diamond-cubic Ge (Fd-3m), C on Ge's site, at the measured lattice, charge 0 by r2SCAN → Bader charge of Ge (mean over 4 atoms 2.1 Å from the defect's centre) 0.33 e, Bader charge of Ge (mean over 11 atoms 3.9 Å from the defect's centre) -0.01 e, Bader charge of Ge (mean over 4 atoms 4.7 Å from the defect's centre) -0.01 e